Calculated properties

1. monoclinic Na5ReO6 (C2/m, #12): r²SCAN average frequency weighted by the Na partial VDOS 220 cm⁻¹, average frequency weighted by the Re partial VDOS 195 cm⁻¹, average frequency weighted by the O partial VDOS 441 cm⁻¹
2. kesterite-type copper magnesium tin selenide: r²SCAN centroid of the phonon DOS 150 cm⁻¹, first-moment Debye temperature 288 K, largest frequency gap in the phonon band structure 41 cm⁻¹, vibrational zero-point energy 27.9 meV per atom, specific heat at constant volume at 298 K 0.323 J g⁻¹ K⁻¹
3. monoclinic PdGaTeO6 (C2/c, #15): r²SCAN average frequency weighted by the Pd partial VDOS 201 cm⁻¹, average frequency weighted by the Ga partial VDOS 234 cm⁻¹, average frequency weighted by the Te partial VDOS 250 cm⁻¹, average frequency weighted by the O partial VDOS 474 cm⁻¹
4. trigonal BaTaSbO6 (P-31c, #163): r²SCAN average frequency weighted by the Ba partial VDOS 88 cm⁻¹, average frequency weighted by the Ta partial VDOS 170 cm⁻¹, average frequency weighted by the Sb partial VDOS 236 cm⁻¹, average frequency weighted by the O partial VDOS 450 cm⁻¹
5. tetragonal potassium tetrafluorobromate(III) (I4/mcm, #140): r²SCAN average frequency weighted by the K partial VDOS 125 cm⁻¹, average frequency weighted by the Br partial VDOS 217 cm⁻¹, average frequency weighted by the F partial VDOS 240 cm⁻¹
6. monoclinic Na2Ca3Si3O10 (C2/c, #15): r²SCAN average frequency weighted by the Na partial VDOS 199 cm⁻¹, average frequency weighted by the Ca partial VDOS 227 cm⁻¹, average frequency weighted by the Si partial VDOS 584 cm⁻¹, average frequency weighted by the O partial VDOS 479 cm⁻¹
7. orthorhombic Mg3VO4 (Cmmm, #65): r2SCAN+U average frequency weighted by the Mg partial VDOS 343 cm⁻¹, average frequency weighted by the V partial VDOS 281 cm⁻¹, average frequency weighted by the O partial VDOS 445 cm⁻¹
8. trigonal Ba3Ta2VO9 (P-3m1, #164): r2SCAN+U average frequency weighted by the Ba partial VDOS 110 cm⁻¹, average frequency weighted by the Ta partial VDOS 184 cm⁻¹, average frequency weighted by the V partial VDOS 266 cm⁻¹, average frequency weighted by the O partial VDOS 410 cm⁻¹
9. MnFe3Al4 (P4/mmm): r²SCAN average frequency weighted by the Mn partial VDOS 214 cm⁻¹, average frequency weighted by the Fe partial VDOS 194 cm⁻¹, average frequency weighted by the Al partial VDOS 299 cm⁻¹
10. sigma-nickel(II) pyrophosphate: r2SCAN+U average frequency weighted by the Ni partial VDOS 203 cm⁻¹, average frequency weighted by the P partial VDOS 651 cm⁻¹, average frequency weighted by the O partial VDOS 533 cm⁻¹
11. β-zirconium nitride iodide: r2SCAN+rVV10 average frequency weighted by the Zr partial VDOS 207 cm⁻¹, average frequency weighted by the N partial VDOS 505 cm⁻¹, average frequency weighted by the I partial VDOS 105 cm⁻¹
12. monoclinic TiVO4 (C2/m, #12): r2SCAN+U average frequency weighted by the Ti partial VDOS 310 cm⁻¹, average frequency weighted by the V partial VDOS 337 cm⁻¹, average frequency weighted by the O partial VDOS 443 cm⁻¹
13. tetragonal CsAgF3 (I4/mcm, #140): r²SCAN centroid of the phonon DOS 175 cm⁻¹, first-moment Debye temperature 335 K, largest frequency gap in the phonon band structure 0 cm⁻¹, vibrational zero-point energy 32.5 meV per atom, specific heat at constant volume at 298 K 0.388 J g⁻¹ K⁻¹
14. orthorhombic CdZnS2 (Pmc2_1, #26): r²SCAN average frequency weighted by the Cd partial VDOS 101 cm⁻¹, average frequency weighted by the Zn partial VDOS 145 cm⁻¹, average frequency weighted by the S partial VDOS 260 cm⁻¹
15. hexagonal YbAuSb (P6_3mc, #186): r²SCAN average frequency weighted by the Yb partial VDOS 76 cm⁻¹, average frequency weighted by the Au partial VDOS 64 cm⁻¹, average frequency weighted by the Sb partial VDOS 117 cm⁻¹
16. rhombohedral Ba6AsP3 (R3, #146): r2SCAN+rVV10 average frequency weighted by the Ba partial VDOS 77 cm⁻¹, average frequency weighted by the As partial VDOS 111 cm⁻¹, average frequency weighted by the P partial VDOS 182 cm⁻¹
17. monoclinic ZnSn2F6 (P2_1/c, #14): r²SCAN average frequency weighted by the Zn partial VDOS 188 cm⁻¹, average frequency weighted by the Sn partial VDOS 114 cm⁻¹, average frequency weighted by the F partial VDOS 261 cm⁻¹
18. rhombohedral silver indium diselenide (R-3m, #166): r²SCAN centroid of the phonon DOS 101 cm⁻¹, first-moment Debye temperature 194 K, largest frequency gap in the phonon band structure 0 cm⁻¹, vibrational zero-point energy 18.8 meV per atom, specific heat at constant volume at 298 K 0.256 J g⁻¹ K⁻¹; vs lab value: AgInSe2 (chalcopyrite, I-42d): Debye temperature = 138 K (single crystal)
19. Cs2O2 (Immm): r2SCAN+rVV10 average frequency weighted by the Cs partial VDOS 73 cm⁻¹, average frequency weighted by the O partial VDOS 306 cm⁻¹
20. MnFeS2 (P-4m2): r2SCAN+rVV10 average frequency weighted by the Mn partial VDOS 185 cm⁻¹, average frequency weighted by the Fe partial VDOS 170 cm⁻¹, average frequency weighted by the S partial VDOS 249 cm⁻¹
21. Rb3Mo2Br9 (P63/mmc): r2SCAN+U+rVV10 average frequency weighted by the Rb partial VDOS 54 cm⁻¹, average frequency weighted by the Mo partial VDOS 177 cm⁻¹, average frequency weighted by the Br partial VDOS 104 cm⁻¹
22. orthorhombic TlSrPS4 (Pnma, #62): r2SCAN+rVV10 average frequency weighted by the Tl partial VDOS 40 cm⁻¹, average frequency weighted by the Sr partial VDOS 105 cm⁻¹, average frequency weighted by the P partial VDOS 410 cm⁻¹, average frequency weighted by the S partial VDOS 229 cm⁻¹
23. tetragonal RbMoO(PO4)Cl (P4/nmm, #129): r2SCAN+U average frequency weighted by the Rb partial VDOS 72 cm⁻¹, average frequency weighted by the Mo partial VDOS 247 cm⁻¹, average frequency weighted by the P partial VDOS 643 cm⁻¹, average frequency weighted by the O partial VDOS 490 cm⁻¹, average frequency weighted by the Cl partial VDOS 161 cm⁻¹
24. cubic Ca3AsCl3 (Pm-3m, #221): r2SCAN+rVV10 average frequency weighted by the Ca partial VDOS 175 cm⁻¹, average frequency weighted by the As partial VDOS 161 cm⁻¹, average frequency weighted by the Cl partial VDOS 134 cm⁻¹